First-principles data

## an extra Ni atom in amorphous MgAl2O4, mean over cells' lowest sites
r2SCAN meta-GGA results
remark: not checked against measurements; a learned potential made the glass; charge or spin leaves the guest in some cells; inside a band
triple donor level (+3/+2) above Ev: -0.51 eV

## 4H-SiC (P63mc), Mg on Si's site next to interstitial F, on the hexagonal site of Si, net spin 1 μB at charge -2 and 0 μB at charge -3
DD-r²SCAN results
remark: one charge is never the lowest (negative U); the pair isn't bound at some charges; such barriers missed their lab check, and real ones can be far lower
classical barrier for electron capture at charge state -2 (configuration-coordinate diagram): 0.06 eV
electron capture barrier from Marcus theory (initial charge state -2): 0.10 eV
Marcus barrier for valence-band hole capture by the -3 charge state: 0.94 eV

## amorphous Ga-Zn mixed oxide with a molar Ga-to-Zn ratio of 1:1, Ga atom (with a share of the trapped electrons; neighbours O at 1.85, 1.97 and 2.00 Å; nearest metal Zn at 2.40 Å; 1.68 Å from the defect) at an O vacancy (charge 0; the missing O was bonded to 2 Ga and 1 Zn; nearest metals Zn at 1.4 Å, Ga at 1.7 Å, Ga at 3.0 Å, Ga at 3.1 Å and Ga at 3.4 Å)
r2SCAN meta-GGA results
remark: a learned potential made the glass
defect-induced increase in the s-electron population of the atom's sphere: 0.14

## borophosphosilicate glass with three B and two P to 14 Si (modelled as Si28B6P4O75), reaction P-O + HBr → P-Br + H-O of one molecule with one P-O bond, at one 1.56 Å bond picked for a low transition state, with the attacked P bonded to 4 O, and the leaving O to 1 B and 1 P at an angle of 110° to the bond
rev-vdW-DF2 on r²SCAN+rVV10 geometries results
remark: not checked against measurements; the glass is a bond-switching model; other bonds change too; the molecule is no longer intact at the start; includes a lasting rearrangement of the glass
energy of the molecular precursor state relative to the gas-phase molecule plus the empty glass: -0.13 eV

## O_i near the Al₂O₃/4H-SiC(0001) interface, 5.2 Å deep in amorphous Al₂O₃, counted from interface 2 (C face (0001̄) of 4H-SiC), coordinated by 2 Al at charge 0, by 3 Al at charge -2
HSE06 hybrid DFT results
remark: one site in one model; the defect moves or rebonds away from this site; its depth differs with its charge; this method missed its lab check
effective correlation energy U for defect charge q = -1: -1.36 eV

## Si-N bond-breaking reaction in wet etching of silicon nitride by aqueous H₃PO₄ plus H₃O⁺ (cluster model Si(OH)₃-NHSi(OH)₃), 3 additional explicit water molecules, 1 M preassociated etchant, associative pathway
ωB97M-V/SMD//B3LYP-D4 results
remark: this method missed its lab check; ωB97M-V's Si-N barriers are far below those from measured etch rates
maximum Gibbs energy rise from the reactants or any minimum to a later transition state at 25 °C: 52.0 kJ/mol
log10 of the Eyring rate constant per bond (s⁻¹) at 25 °C and 1 M preassociated etchant: 3.7

## uncoated TiC(100) substrate, ordered monolayer of the phosphonic acid C6H7O3P (R-PO(OH)2 → RPO3H* + ½ H2, R = phenyl), coverage 3.57 molecules nm⁻², 1 per surface cell
rev-vdW-DF2 results
remark: this kind of calculation missed its lab check
molecular layer thickness, taken as the vertical distance from the uncoated surface's top atom to the layer's top atom, H not counted: 6.7 angstrom

## InN, Re dopant on an In site, Δμ_Re = -0.07 eV, Δμ_In = 0 eV, relative to the elemental phases
r²SCAN with HSE06 band edges + a hydrogenic model with r²SCAN's band mass results
remark: an unsure finite-size correction; not checked against measurements
formation energy at the VBM for charge state +3: -2.59 eV
formation energy at the VBM for charge state +2: -1.96 eV
formation energy at the VBM for charge state +1: -1.30 eV
formation energy at the VBM for charge state 0: -0.63 eV

## Si(100)-(2×1), with one OH and one H on each dimer, and every OH on the same side of the row, etch step (*Si)2(*SiH)Si(OH) + HF(g) + HF(g) → (*Si)2(*SiH)SiF + HF(g) + H2O(g) (HF replacing OH, with a second HF as the proton's relay), 1.18 nm² cell
r²SCAN+rVV10 results
remark: not checked against measurements; the surface is metastable, as it has a lower form
co-adsorption energy of both molecules before reaction (negative if bound): -1.49 eV

## AlH(CH₃)₂* → AlH(CH₃)* + CH₃* on CH₃-precovered (6.6 nm⁻²) Al/Co-terminated CoAl(110), lateral cell area: 0.91 nm²
harmonic transition-state theory on optB88-vdW//rev-vdW-DF2 results
remark: the same calculation in rev-vdW-DF2 missed its lab check on clean surfaces' barriers; the saddle has no imaginary mode on a rigid slab; the layer rearranges into a higher form than its reference, and a lower one may exist
log10 of the reactive sticking coefficient at 300 °C, neglecting site blocking by the layer: -2.2

## quartz (SiO₂) (P3₂21), Sn dopant on a Si site complexed with a Zr dopant on a Si site, charge +1, spin 1/2, about C1 symmetry, nucleus: Si with 4 O at 1.61 to 1.62 Å, 4.73 Å from the atom with the most spin
HSE06 hybrid DFT results
N↑ − N↓ in the atom's Voronoi cell: 0.000 electrons

## Mg in bcc W at the Σ = 3 symmetric tilt boundary, GB plane (112), rotation axis [11̄0], substitutional at the most compressed W site, one solute per 0.74 nm²
r2SCAN meta-GGA results
remark: this method missed its lab check
solute binding energy relative to a substitutional site in bulk W, negative if bound: 0.15 eV

## amorphous indium gallium zinc oxide with an atomic ratio of In:Ga:Zn = 1:3:6, O atom (bonded to 2 Ga and 2 Zn; 3.71 Å from the defect) at interstitial H (charge +1; as a hydroxyl; nearest metals Ga at 2.4 Å, Ga at 2.5 Å, Zn at 2.6 Å, Zn at 2.7 Å and Ga at 2.9 Å)
r2SCAN meta-GGA results
remark: not checked against measurements; a learned potential made the glass; without the cell's charged background, about 0.2 eV higher per unit of positive charge; with the core hole its sign may differ
initial-state contribution to the O 1s binding energy shift from the average over O atoms in the defect-free film: 0.62 eV
change in the atom's initial-state O 1s binding energy on introducing the defect: 0.13 eV

## unmodified copper (100), ordered monolayer of the sulfonic acid C12H26O3S (R-SO3H → RSO3* + ½ H2, R = dodecyl), coverage 5.26 molecules nm⁻², 2 per surface cell
BEEF-vdW on rev-vdW-DF2 geometries results
remark: this kind of calculation missed its lab check; such changes were mostly too negative
work function shift ΔΦ on coating: -0.39 eV

## bare m-ZrO₂(1̄11) surface, W atom (in Cl5W; bonded to 5 Cl, and to O of the surface) of reacted WCl6 (split into Cl5W (on O and Zr) and Cl (on Zr)), coverage 0.75 × 10¹⁴ cm⁻²
r²SCAN+rVV10 results
remark: other products may be lower
min. W-Cl bond distance: 2.27 angstrom
maximum W–Cl bond length: 2.43 angstrom
adsorbate–substrate bond distance d(W–O): 1.78 angstrom
perpendicular height above the outermost heavy atom of the adsorbate-free substrate: 2.0 angstrom

## reaction NH₃* + O* → NH₂* + OH* on Ir(111) precovered with 9.7 O per nm², lateral cell area: 1.03 nm²
RPBE//rev-vdW-DF2 results
remark: not checked against measurements; the layer rearranges into a higher form than its reference, and a lower one may exist; the search may have missed a lower arrangement of the layer
reaction energy E_rxn, non-interacting separate adsorbates: 0.56 eV

## cubic diamond (C), substitutional S impurity, charge +1, spin 1/2, about C3v symmetry, nucleus: S with 4 C at 1.69 to 1.82 Å, part of the defect and with the most spin
DD-PBE0 on HSE06 geometries results
remark: the isotropic part lacks core polarization
isotropic component of the sulfur-33 hyperfine interaction: 59.6 MHz
b(³³S) [A∥ = a + 2b]: 33.5 MHz

## the aqueous equilibrium [La(C6H4O2)(H2O)7]⁺ ⇌ [La(C6H4O2)(OH)(H2O)4] + 2 H2O + H⁺, ligand, in any protonation state: catecholate
LC-ωPBE-D3(BJ)/SMD//B3LYP-D4 with no outer waters and a literature proton hydration energy results
remark: the same calculation in ωB97M-V/SMD missed its lab check; the method's mean absolute error on like measurements is 4.1 log units
pK_a at 25 °C: 13.4

## RhCl3 adsorbed on Rh(111) precovered with 9.9 CO per nm², 1.01 nm² cell
rev-vdW-DF2 results
q_Bader(ads): -0.16 e
work function change upon adsorption, ΔΦ: -0.39 eV
upper end of the adsorbate's harmonic vibrational spectrum: 393 1/cm

## hydroxylated (001) face of monoclinic-phase HfO₂ with bridge-bonded OH at an areal density of 7.6 nm⁻², band of the bend of OH bonded to two Hf (the highest in wavenumber of 5 such; 3 modes per cell) at the reacting site before the step O-H* + HfCl4 → O-HfCl3* + HCl, A_cell = 1.1 nm²
rev-vdW-DF2 results
remark: not checked against measurements
IR band intensity per simulation cell (electric field along the surface normal): 2.4 km/mol

## WSe₂ (2H polytype, P63/mmc) containing 6.7×10²⁰ Sn atoms per cm³ on 4.17% of its W lattice sites, bulk layered structure, periodic neutral dopants, host r2SCAN+rVV10 lattice, Wyckoff site symmetry -6m2, SOC off
TASK on r²SCAN+rVV10 geometries results
remark: not checked against measurements; another form is close in energy, and other methods may prefer it
shift on doping of the fourth-lowest level into which the conduction band edge splits (majority spin): 0.179 eV
spectral weight of the fourth-lowest level into which the conduction band edge splits (majority spin): 21 %
shift on doping of the fifth-lowest level into which the conduction band edge splits (majority spin): 0.295 eV
spectral weight of the fifth-lowest level into which the conduction band edge splits (majority spin): 8 %

## reaction SiH3N(CH3)2* → N(CH3)2* + SiH3* on Si-terminated IrSi(011) (axes b < a < c) precovered with 7.6 Si per nm², lateral cell area: 1.57 nm²
harmonic transition-state theory on RPBE//rev-vdW-DF2 results
remark: may be too fast, as any rise to the separated fragments isn't counted
log10 of the forward rate constant in s⁻¹ at 200 °C: 9.3
log10 of the forward rate constant in s⁻¹ at 300 °C: 9.8
log10 of the forward rate constant in s⁻¹ at 400 °C: 10.2
log10 of the reactive sticking coefficient at 300 °C: -9.1

## amorphous In-Ga-Zn oxide (In:Ga:Zn = 1:1:2), O atom (bonded to 1 Ga and 2 Zn; 3.21 Å from the defect) at interstitial H (charge -1; as H on metal; nearest metals Ga at 1.6 Å, In at 2.2 Å, Zn at 2.6 Å, Zn at 2.7 Å and Ga at 3.6 Å)
r2SCAN meta-GGA results
remark: such values missed their lab check; a learned potential made the glass; usually not the lowest form at this charge; includes a lasting rearrangement of the glass
NQCC C_Q for ¹⁷O: 4.58 MHz
asymmetry parameter η of the electric field gradient tensor: 0.69

## amorphous In-Ga mixed oxide with a molar In-to-Ga ratio of 3:1, O atom (neighbours In at 2.17 Å (which has 5 O), In at 2.27 Å (5 O), In at 2.28 Å (6 O), In at 2.39 Å (5 O); 2.44 Å from the defect) at interstitial H (charge -1; as H on metal; nearest metals In at 1.8 Å, In at 2.1 Å, In at 2.8 Å, In at 2.9 Å and In at 3.5 Å)
r2SCAN meta-GGA results
remark: such values missed their lab check; a learned potential made the glass; usually not the lowest form at this charge
NQCC C_Q for ¹⁷O: 2.43 MHz
asymmetry parameter η of the electric field gradient tensor: 0.76

## theta-Al2O3 (C2/m), Mg on Al's site next to interstitial H, charge +1, spin 1/2, on the Al site with 6 O at a mean 1.93 Å, about C1 symmetry, nucleus: O with 2 Al at 1.83 to 1.98 Å and 1 Mg at 2.11 Å, with the most spin
r²SCAN on HSE06 geometries results
remark: HSE06, which gave the structure, may spread the hole too far; in a test radical the isotropic part was over 25% off the all-electron value
isotropic ¹⁷O hyperfine constant A_iso: -73.9 MHz
¹⁷O anisotropic HFCC A_aniso (A∥ = A_iso + 2A_aniso): -91.9 MHz

## adsorbed CH₄ on Ru(101̄5) with preadsorbed CH₃ at 7.4 per nm², lateral cell area: 1.35 nm²
RPBE//rev-vdW-DF2 results
remark: the same calculation in rev-vdW-DF2 missed its lab check on clean surfaces
adsorption energy E_ads (negative = bound): 0.12 eV
adsorption energy relative to that on the clean surface (positive = destabilized): 0.03 eV

## organosilicate glass (SiCOH) with 25% of its bridges as Si-CH₂-Si (Si₃₂C₁₆O₄₈H₃₂ model), reaction Si-C + HBr → Si-Br + H-C of one molecule with one Si-C bond, initial state with the molecule next to the bond, one site chosen for a low-lying TS, bond length 1.87 Å, attacked Si neighbors: 2 O + 2 C, leaving C neighbors: 2 H + 2 Si, angles to the bond: 108°, 108°, 120°
r²SCAN+rVV10 results
remark: the glass is a bond-switching model
Si–C distance for the scissile bond (attacked to departing atom): 1.88 angstrom
Si–Br distance (attacked atom to the molecule's Br): 4.09 angstrom
separation between the incoming molecule's Br and the transferred H: 1.53 angstrom
C···H distance (leaving atom to transferred atom): 4.57 angstrom

## tetragonal GeO₂, Os dopant on a Ge site, charge 0, spin 1, about D2h symmetry, nucleus: Os with 6 O at 1.95 to 1.97 Å, part of the defect and with the most spin
PBEsol on HSE06 geometries results
remark: transition-metal guests' couplings missed their lab check; the orbital term is left out, and may be large; the isotropic part lacks core polarization
dipolar hyperfine coupling constant T of ¹⁸⁹Os (A∥ = A_iso + 2T): 41.4 MHz

## (0001) β-Si₃N₄ bearing 6.0 Si-H bonds and 6.0 NH groups per nm², etch step (*N)2(*NH)SiH + HCl(g) → (*N)(*NH)SiHCl + *NH (HCl breaking the Si-N back bond (to *N)), 1.50 nm² slab model
RPBE//r²SCAN+rVV10 results
remark: r2SCAN+rVV10 missed its lab check on barriers
activation energy from the adsorbed state: 1.50 eV
transition-state energy minus the sum of the isolated reactant energies: 1.45 eV
reverse activation energy: 0.18 eV

## amorphous Ga2O3, O atom (neighbours Ga at 1.87 Å (which has 5 O), Ga at 1.90 Å (4 O), Ga at 1.93 Å (5 O)), defect-free, quenched sample 8, 1 eV broadening, energy scale calibrated to ZnO's measured peak
LAK with a full core hole on r²SCAN geometries results
remark: such values missed their lab check; a learned potential made the glass
O K-edge absorption onset at a cross section of 0.25 Mb: 532.65 eV
O K-edge XAS centroid (528–548 eV): 538.88 eV
energy of the 1st of 3 peaks in the oxygen K-edge X-ray absorption spectrum: 534.5 eV
energy position of oxygen K-edge XANES peak 2 of 3: 540.7 eV
O K-edge XANES peak position (peak 3 of 3): 542.9 eV

## tetragonal Nb₄N₃ (I4/mmm), vacancy-mediated migration of Na, occupying the Nb lattice site, associated with a missing Nb atom
RPBE on r²SCAN geometries results
remark: not checked against measurements; activation energies built on it missed their lab check
barrier to migration parallel to the (001) plane: 3.37 eV
upper-bound activation energy for migration in three dimensions: 4.44 eV
energy of the highest solute–vacancy exchange transition state above the lowest-energy solute–vacancy pair: 2.30 eV

## amorphous Ga-Zn mixed oxide with a molar Ga-to-Zn ratio of 5:1, O atom (bonded to 2 Ga and 1 Zn at 1.82 to 1.95 Å) (the lower in coupling of 2 such), defect-free, melt-quenched sample 8
HSE06 on r²SCAN geometries results
remark: such values missed their lab check; a learned potential made the glass
NQCC C_Q for ¹⁷O: 5.45 MHz